Calculated properties

compound, space group, system, method, remark, result
VSiC2, P63mc, -, PBE, -, density of states at the Fermi energy 0.537 states/eV per atom
B2 VMn, -, -, MS2, -, density of states at the Fermi energy 0.253 states/eV per atom; mean Fermi velocity ⟨vF⟩ 6.279 10⁵ m/s
MoReS4, P-6m2, -, LDA, -, density of states at the Fermi energy 0.890 states/eV per atom
AuHgGe8, C222, -, r2SCAN, doubtful, density of states at the Fermi energy 0.323 states/eV per atom
ordered AuBr0.5I0.5, No. 38, constrained to the Au2ClI lattice, PBE+D3(BJ), -, density of states at the Fermi energy 0.063 states/eV per atom
fcc copper, -, +1% uniaxial strain parallel to [111], PBE+rVV10L, -, density of states at the Fermi energy 0.305 states/eV per atom; mean Fermi velocity ⟨vF⟩ 10.90 10⁵ m/s; E_strain 0.683 meV/atom; uniaxial stress σ (positive in tension) 1.807 GPa
WVS4, Cmmm, -, LDA, -, density of states at the Fermi energy 0.907 states/eV per atom; highest spin moment of any atom 0.000 Bohr magnetons
BiNbSe4, Cmmm, -, PBE, -, density of states at the Fermi energy 0.248 states/eV per atom
Pb1 Si1, No. 225, -, PBEsol, -, density of states at the Fermi energy 0.580 states/eV per atom; mean Fermi velocity ⟨vF⟩ 13.52 10⁵ m/s
Mo1 S2 Se2 Sn1, No. 187, -, PBE+D3(BJ), -, density of states at the Fermi energy 0.295 states/eV per atom
bcc indium, -, -, RPBE, -, density of states at the Fermi energy 0.515 states/eV per atom
NbMoSe3S, P3m1, -3% biaxial strain in the (0001) plane, rev-vdW-DF2, -, density of states at the Fermi energy 0.511 states/eV per atom; E_strain 25.57 meV/atom; mean in-plane stress σ∥ (positive = tensile) -6.858 GPa
YB6, Pm-3m, -, r2SCAN, -, density of states at the Fermi energy 0.118 states/eV per atom
Br1 Co1 S1, No. 59, constrained to the RhSBr lattice, PBE, -, density of states at the Fermi energy 0.324 states/eV per atom
Hg1 Mo4 Pb1, No. 12, -, PBEsol, -, density of states at the Fermi energy 0.685 states/eV per atom
Nb1 S1 Se1, No. 186, -, LDA, -, density of states at the Fermi energy 0.981 states/eV per atom
TaGe, P63/mmc, -, LDA, doubtful, density of states at the Fermi energy 0.833 states/eV per atom; mean Fermi velocity ⟨vF⟩ 3.897 10⁵ m/s
WC-type niobium nitride, No. 187, -, PBE, -, density of states at the Fermi energy 0.112 states/eV per atom
Pb3 Sn1, No. 156, at 1 GPa, LDA, doubtful, density of states at the Fermi energy 0.215 states/eV per atom
Pt5NiGe2Si2, Cm, -3% biaxial strain in the (001) plane, LDA, -, density of states at the Fermi energy 0.315 states/eV per atom; mean in-plane stress σ∥ (positive = tensile) -9.021 GPa
GeBiGaSe4, I-4m2, at 4 GPa, r2SCAN, -, density of states at the Fermi energy 0.216 states/eV per atom
Pb1 Rh1, No. 194, constrained to the RhSn lattice, r2SCAN, -, density of states at the Fermi energy 0.311 states/eV per atom; mean Fermi velocity ⟨vF⟩ 8.835 10⁵ m/s
O6 Ti1 V3, No. 146, "+1% (0001) biaxial strain, out-of-plane dimension fixed", r2SCAN, -, density of states at the Fermi energy 0.644 states/eV per atom; spin polarization around the Fermi energy -2.51 %; highest spin moment of any atom 1.584 Bohr magnetons
mercury telluride, No. 225, constrained to the PbTe lattice, PBE, -, density of states at the Fermi energy 0.916 states/eV per atom; mean Fermi velocity ⟨vF⟩ 5.252 10⁵ m/s